PBEsol+D3(BJ) run on ZnHg2Se3 [P3m1], (11-20) surface, 4.2 Å slab (remark: doubtful: it includes the strain energy of another functional's geometry) finished: surface energy γ = 0.46 J m-2
r2SCAN run on AlGa6P3As4 [Imm2], Zn dopant on a Ga site (site 1 of 6), 1 out of 12 finished: theoretical max. energy gap near EF = 1.495 eV, theoretical occupied-unoccupied gap = 0.000 eV
r2SCAN run on CaF2-type UN2, (111) surface, 15.1 Å slab finished: valence band maximum below the vacuum level = 5.58 eV
MACE-MPA-0 (machine-learned potential) run on Ir4Fe5 [I4/mmm] finished: shear modulus (VRH average) = 104.9 GPa, E_Hill = 267.0 GPa, c11 = 348.4 GPa, c12 = 94.37 GPa, c13 = 151.9 GPa, c33 = 271.9 GPa
TM run on Bi2PtSe [R-3m], (11-20) surface, 5.9 Å slab finished: density of states within about 0.2 eV of the Fermi energy = 0.533 states/eV per atom
PBEsol run on Ag2CuIn4 [C2/m], (001) surface, 10.8 Å film finished: surface energy γ = 0.74 J m-2
vdW-DF2 run on Sn8AuNiSb10 [Cmmm] (remark: doubtful: it includes the strain energy of another functional's geometry) finished: E_f = 0.21 eV atom⁻¹
r2SCAN run on Ga2SiSe [I-42d], S dopant on a Se site, 1 out of 16 finished: length of lattice vector a = 5.670 Å, lattice parameter c = 11.47 Å, average distance from the dopant site to its 4 nearest neighbors = 2.473 Å, atomic volume change ΔΩ/Ω0 = -0.443 %
r2SCAN run on SnIn9Mg2 [P4/mmm], Ca dopant on a Mg site, 1 out of 4 finished: density of states within about 0.4 eV of the Fermi energy = 0.422 states/eV per atom
r2SCAN run on Cs2SeTeS [Cc] finished: E_f = -0.93 eV atom⁻¹
r2SCAN run on Cd4MgSeTe4 [Cm] finished: length of lattice vector a = 15.13 Å, unit-cell parameter b = 4.569 Å, lattice parameter c = 11.17 Å
r2SCAN run on In4Ga2N3As3 [P3m1], Mg substituting for In (site 4 of 4), 1 in 16 finished: length of lattice vector a = 3.766 Å, lattice parameter c = 19.16 Å, average distance from the dopant site to its nearest neighbor = 2.000 Å, atomic volume change ΔΩ/Ω0 = -1.337 %
SevenNet-0+D3(BJ) (machine-learned potential) run on Sn4ZrS2Se8 [Cm] finished: shear modulus (VRH average) = 13.61 GPa, E_Hill = 35.54 GPa, Poisson's ratio from the Hill-averaged bulk and shear moduli = 0.306
HSEsol run on InHg2Se [C2/m] finished: theoretical electronic band gap = 0.00 eV
HSE06 run on Mg3Pb5S8 [Amm2], neutral S vacancy (site 2 of 6), 32-atom cell, from the pure elements (remark: doubtful: it includes the strain energy of another functional's geometry) finished: ΔEf = 2.56 eV
r2SCAN run on LaNiRuGe2 [I-4m2], neutral La-on-Ru antisite, 25-atom cell finished: density of states within about 0.4 eV of the Fermi energy = 0.502 states/eV per atom